Calculated properties

Q: What does r2SCAN give for I replacing Se in Rh2AgSe4 (space group I41/amd) (1/16 substitution)?
A: The substitution energy is 0.19 eV.

Task: estimate the r2SCAN result for the (1 0 0) face of SrCaZnAs2 (space group Cmc21) (8.5-Å-thick slab).
Answer: surface energy 0.99 J/m2